Computed values

second transition state in the aqueous cleavage of the Si-N bond of SiF3-NHSiH3 (a cluster model of silicon nitride) by water (helped by NH4⁺), 3 further explicit waters, etchant at 1 mol/L, associative path; at this point: H transfer by B3LYP-D4/C-PCM => length of the Si–N bond to the leaving group 1.737 angstrom, absolute value of the imaginary frequency 411 cm⁻¹
the second transition state in the aqueous cleavage of the Si-N bond of Si(NH2)F2-NH2 (a cluster model of silicon nitride) by F⁻, 3 further explicit waters, etchant at 1 mol/L, associative path; at this point: 2 H transfers by B3LYP-D4/C-PCM => length of the Si–N bond to the leaving group 1.742 angstrom, absolute value of the imaginary frequency 716 cm⁻¹
third intermediate in the aqueous cleavage of the Si-N bond of Si(NH2)3-N(CH3)SiH3 (a cluster model of SiCN) by H3PO4, 3 further explicit waters, etchant at 1 mol/L, associative path; at this point: adduct by B3LYP-D4/C-PCM => length of the Si–N bond to the leaving group 2.005 angstrom, silicon–oxygen distance in the new bond 1.681 angstrom, ∠(new bond, bond to LG) 85 degrees
third TS of OH⁻-induced Si–N bond scission in aqueous Si(NH2)2F-NHSiH3 (a molecular model of silicon nitride), 4 further explicit waters, etchant at 1 mol/L, associative path; at this point: Si-N breaks and H transfer by B3LYP-D4/C-PCM => length of the Si–N bond to the leaving group 2.423 angstrom, absolute value of the imaginary frequency 138 cm⁻¹
gas-phase reaction Si(CH3)3(NHSi(CH3)3) + cyclo[CH2SiH2CH2SiH2] → Si(CH3)3(CH2SiH2CH2SiH2NHSi(CH3)3), second reactant: a molecular model of a carbosilane ring of two Si; surface modeled: a low-k organosilicate by ωB97X-D3(BJ) => d(Si-N) for the reacting bond of reactant 1 1.73 angstrom, MBO of the reacting Si–N bond in reactant 1 1.08, first-reactant Hirshfeld net charge on the reacting Si 0.42 e, Si–C bond length (reacting bond, second reactant) 1.89 angstrom, Mayer bond order in reactant 2 of the Si–C bond involved in the reaction 1.03, Hirshfeld partial charge on Si at the reaction site of the second reactant 0.34 e
first intermediate in the aqueous cleavage of the Si-N bond of Si(NH2)2F-NHSiH3 (a cluster model of silicon nitride) by H2O2 (keeping its O-O bond), 3 further explicit waters, etchant at 1 mol/L, associative path; at this point: adduct by B3LYP-D4/C-PCM => length of the Si–N bond to the leaving group 1.730 angstrom, silicon–oxygen distance in the new bond 1.953 angstrom, ∠(new bond, bond to LG) 88 degrees
fourth intermediate in the aqueous cleavage of the Si-N bond of Si(NHSiH3)F2-NHSiH3 (a cluster model of silicon nitride) by water (helped by H3PO4), 3 further explicit waters, etchant at 1 mol/L, associative path; at this point: adduct by B3LYP-D4/C-PCM => length of the Si–N bond to the leaving group 1.921 angstrom
gas-phase reaction Si(CH3)3(N(CH3)2) + cyclo[CH2SiH2CH2SiH2] → Si(CH3)3(CH2SiH2CH2SiH2N(CH3)2), second reactant: a molecular model of a carbosilane ring of two Si; surface modeled: a low-k organosilicate by ωB97X-D3(BJ) => Si–N distance in the product (broken bond) 4.54 angstrom, MBO of the broken Si–N bond in the product 0.00
gaseous Si(NMe2)2⁺, doublet, cation of: bis(dimethylamido)silicon by ωB97X-D3(BJ) => centre-to-ligand Si–N distance 1.660 angstrom, θ(N–Si–N) 120 degrees
gaseous Si(NMe2)3(OMe) by PBE0-D3(BJ) => R(Si-N), central atom-ligand 1.715 angstrom, R(Si-O), central atom-ligand 1.649 angstrom, central Si atomic charge from intrinsic atomic orbitals 1.57 e, central-atom Si charge from Bader charge analysis 3.18 e
fifth intermediate in the aqueous cleavage of the Si-N bond of Si(NHSiH3)2(NH2)-NH2 (a cluster model of silicon nitride) by water (helped by H2PO4⁻), 3 further explicit waters, etchant at 1 mol/L, associative path; at this point: adduct by B3LYP-D4/C-PCM => length of the Si–N bond to the leaving group 2.006 angstrom, silicon–oxygen distance in the new bond 1.658 angstrom, ∠(new bond, bond to LG) 87 degrees
first intermediate in the aqueous cleavage of the Si-N bond of SiF3-N(SiH3)2 (a cluster model of silicon nitride) by F⁻, 3 further explicit waters, etchant at 1 mol/L, associative path; at this point: adduct by B3LYP-D4/C-PCM => length of the Si–N bond to the leaving group 1.734 angstrom